DFT results

- rubidium gold cadmium oxide (Rb2AuCdO) (P2_1/m): r2SCAN+rVV10 interband imaginary permittivity ε″ at 3 eV 5.0, interband imaginary permittivity ε″ at 5 eV 2.9
- Nb4C2AsP (P-6m2): r2SCAN meta-GGA 450 nm reflectance 47 %, 550 nm reflectance 52 %, 633 nm reflectance 54 %, 650 nm reflectance 54 %
- Be2GeSiN4 (I-4): r2SCAN meta-GGA shear modulus 170 GPa, Young's modulus 407 GPa, Poisson's ratio σ 0.20, theoretical density 4.15 g/cm³, incompressibility K 223 GPa, universal elastic anisotropy index 0.63
- calcium zinc oxide (CaZn3O4) (Amm2): HSE06 hybrid DFT calculated band gap 2.84 eV
- NbPdSn (P63/mmc): r2SCAN meta-GGA volume-normalized absorption cross section of a small nanosphere in water (400–700 nm) 13 μm²/μm³, volume-normalized absorption cross section of a small nanosphere in water (700–1350 nm) 5.8 μm²/μm³
- strontium metatantalate (P-31m): r2SCAN meta-GGA average QTAIM atomic volume of Sr 17.8 Å3, average QTAIM atomic volume of Ta 9.0 Å3, average QTAIM atomic volume of O 15.7 Å3
- yttrium orthoborate (P-1): HSE06 hybrid DFT calculated band gap 7.20 eV
- scandium nickel boride (ScNi2B2) (I4/mmm): r2SCAN meta-GGA magnetization M 0.06 μB per atom
- cesium sodium plutonium bromide (Cs3NaPu2Br9) (P-3m1): r2SCAN+U EFG V_zz (Na) -0.05 ×10²¹ V/m², electric field gradient asymmetry η at the sodium nucleus 0.87, absolute value of eQV_zz/h at the sodium nucleus 0.132 MHz, highest zero-field quadrupole resonance frequency of the Na nuclei 0.074 MHz
- rubidium cadmium manganese chloride (RbCdMnCl5) (C2/c): r2SCAN+U+rVV10 hole effective mass at 4° from the a* axis 1.5 m₀, hole effective mass at 4° from the c axis 7.1 m₀
- barium monosilicide (Pnma): r2SCAN meta-GGA ε_1 at 633 nm 6.3, dielectric loss factor ε″ at 633 nm wavelength 10
- lithium cobalt tin sulfide (Li2CoSnS4) (Pc): r2SCAN shifted to the HSE06 gap long-wavelength refractive index 2.16, ε_inf 4.66, index of refraction n for 589 nm light 2.25, birefringence Δn at long wavelengths 0.029, birefringence at 589 nm 0.039, reciprocal dispersive power 15
- nickel aluminum silicide (Ni4Al3Si) (P4/mmm): r2SCAN meta-GGA number of electrons in occupied 3d states per Ni atom 9.0, band center ε_3d − E_F of occupied Ni states -2.61 eV, number of electrons in occupied 3p states per Al atom 2.4, band center ε_3p − E_F of occupied Al states -4.71 eV, number of electrons in occupied 3p states per Si atom 3.0, band center ε_3p − E_F of occupied Si states -5.66 eV
- Nb2Ni3Si Laves phase: r2SCAN meta-GGA bulk elastic modulus 223 GPa
- cesium magnesium indium chloride (Cs2Mg2InCl7) (I4/mmm): r2SCAN + SOC r2SCAN+SOC band gap 4.56 eV
- HoRhIn5 intermetallic (P4/mmm): r2SCAN meta-GGA volume-normalized absorption cross section of a small nanosphere in water (400–700 nm) 14 μm²/μm³, volume-normalized absorption cross section of a small nanosphere in water (700–1350 nm) 5.0 μm²/μm³
- CsHBrCl (Ima2): r2SCAN meta-GGA E_g (r2SCAN, no SOC) 5.33 eV
- rubidium cerium yttrium sulfide (Rb2CeYS4) (P2/m): r2SCAN+rVV10 shifted to the HSE06 gap direct absorption onset at α = 1 μm⁻¹ 3.01 eV, calculated energy difference ΔE (absorption onset minus band gap) 0.15 eV, direct absorption onset at α = 10 μm⁻¹ 5.44 eV, coefficient of direct absorption for 589 nm light 0.00 per μm, photovoltaic efficiency limit of a 0.5 μm film from direct optical transitions 3.8 %
- lanthanum yttrium telluride (LaY5Te6) (C2/m): r2SCAN+rVV10 number of electrons in occupied 5p states per Te atom 4.5, band center ε_5p − E_F of occupied Te states -4.58 eV
- BF9Ge3 (P2_1/c): r2SCAN + SOC valence-band spin splitting Δ_v 0.00 meV, spin-splitting parameter α of the valence band 0.00 eV Å, conduction-band spin splitting 0.00 meV, linear spin-splitting coefficient of the conduction band 0.00 eV Å
- barium gallium oxide (Ba6Ga2O) (P2_1/c): r2SCAN meta-GGA μ_Ga 0.05 Bohr magnetons
- Cr2F2GeO4 (Pnma): r2SCAN+U magnetization M 0.00 μB per atom
- Cu3Au-type PbPd3: r2SCAN meta-GGA DOS at the Fermi level 0.17 per eV per atom
- C12H8Cl2FeO4S8 (P-1): r2SCAN+rVV10 electron effective mass for density of states calculations 3.6 m₀, effective density of states for electrons at T = 300 K 1.7e+20 cm⁻³, energy separation to the next conduction band of the same spin 0.01 eV, effective mass of holes 0.76 m₀, valence-band density-of-states effective mass 1.2 m₀, effective density of states at the valence band edge at 300 K 3.4e+19 cm⁻³